DFT results

## YZr$_2$Ga$_9$ in #123, neutral $\mathrm{V_{Ga}}$ center (site 3 of 4), 24-atom cell
DFT-HSE06 results
density of states within about 0.4 eV of the Fermi level: 0.299 states/eV per atom

## MoMnCo$_2$ in #123
DFT-r2SCAN results
remark: doubtful
density of states within about 0.4 eV of the Fermi level: 0.709 states/eV per atom
spin polarisation near the Fermi level: 1.55 %
largest spin moment on one atom: 3.271 μB

## C15 Laves phase BaPt$_2$
DFT (LDA) results
density of states within about 0.4 eV of the Fermi level: 0.484 states/eV per atom

## Y$_5$Ga$_2$Sn in #69, $\mathrm{Cd_{Sn}}$ center, 1 in 4
DFT-HSE06 results
density of states within about 0.4 eV of the Fermi level: 0.710 states/eV per atom

## TaWV$_2$Se$_8$ in #44
r2SCAN+D3(BJ) results
density of states within about 0.4 eV of the Fermi level: 0.337 states/eV per atom
spin polarisation near the Fermi level: -0.50 %
largest spin moment on one atom: 1.121 μB

## Mg6CrMnO8 in P4/mmm, neutral O vacancy (next to 4 Mg and 2 Mn), 32-atom cell
r2SCAN+rVV10 results
density of states within about 0.4 eV of the Fermi level: 0.120 states/eV per atom
spin polarisation near the Fermi level: -25.49 %
net spin moment of the cell: 17.26 μB
largest spin moment on one atom: 4.176 μB

## La$_4$Pt$_3$Au in #25, neutral $\mathrm{V_{La}}$ center (next to 2 Au and 5 Pt), 32-atom cell
DFT-HSE06 results
density of states within about 0.4 eV of the Fermi level: 0.633 states/eV per atom

## Ca$_2$NiSn$_2$ in #12, $\mathrm{Al_{Sn}}$ center (9-fold site), 1 in 12
DFT-r2SCAN results
density of states within about 0.4 eV of the Fermi level: 0.534 states/eV per atom

## tetra-auricupride (AuCu), $\mathrm{Mn_{Cu}}$ center, 1 in 16
DFT-HSE06 results
density of states within about 0.4 eV of the Fermi level: 0.247 states/eV per atom
spin polarisation near the Fermi level: -5.61 %
net spin moment of the cell: 4.584 μB
largest spin moment on one atom: 4.504 μB

## Y4GeSnSe2 in I-4m2, neutral Se-on-Ge antisite, 32-atom cell
mBEEF results
density of states within about 0.4 eV of the Fermi level: 0.192 states/eV per atom

## paramontroseite VO2 in Pnma
DFT-PBEsol results
density of states within about 0.4 eV of the Fermi level: 0.511 states/eV per atom
spin polarisation near the Fermi level: 86.11 %
largest spin moment on one atom: 0.840 μB

## ZrTaSi in #189
DFT-HSE06 results
density of states within about 0.4 eV of the Fermi level: 0.656 states/eV per atom

## Ba$_2$Ga$_7$Sn in #21
DFT-PBEsol results
density of states within about 0.4 eV of the Fermi level: 0.289 states/eV per atom

## BaLaAl2Ge2 in P-3m1, Hg substituting for Al, 1 in 8
DFT-PBEsol results
density of states within about 0.4 eV of the Fermi level: 0.470 states/eV per atom

## NiAgIn$_4$ in #123
AM05 results
density of states within about 0.4 eV of the Fermi level: 0.414 states/eV per atom

## Au3Ag2In3 in C2/m, neutral Ag interstitial, 24-atom cell
HISS results
density of states within about 0.4 eV of the Fermi level: 0.238 states/eV per atom

## Ca4Cu3Al in Pmm2
HISS results
density of states within about 0.4 eV of the Fermi level: 0.513 states/eV per atom

## Mg$_6$AuBi$_2$ in #189, neutral $\mathrm{Bi_{Mg}}$ center (10-fold site), 27-atom cell
vdW-DF-C09 results
density of states within about 0.4 eV of the Fermi level: 0.286 states/eV per atom

## RuPt12Pd3 in P4/mmm, Ga substituting for Pt (site 3 of 5), 1 in 24
HSE12 results
density of states within about 0.4 eV of the Fermi level: 0.846 states/eV per atom

## Cu$_2$SiTe$_3$ in #8
N12 results
density of states within about 0.4 eV of the Fermi level: 0.180 states/eV per atom

## Ba2ZnGa4Ge3 in P-4m2, neutral Zn-on-Ga antisite (site 3 of 3), 30-atom cell
DFT-r2SCAN results
density of states within about 0.4 eV of the Fermi level: 0.282 states/eV per atom

## SnSi$_3$C in #44, $\mathrm{Ga_{C}}$ center (next to 4 Sn), 1 in 10
DFT-HSE06 results
density of states within about 0.4 eV of the Fermi level: 0.055 states/eV per atom

## NiAs-type TiSe in #194, vanadium replacing Ti, 1 in 18
r2SCAN+SOC results
density of states within about 0.4 eV of the Fermi level: 0.690 states/eV per atom

## Nb$_2$W$_2$S$_5$Se$_3$ in #1, $\mathrm{Br_{Se}}$ center (site 1 of 3), 1 in 6
r2SCAN+rVV10 results
density of states within about 0.4 eV of the Fermi level: 0.382 states/eV per atom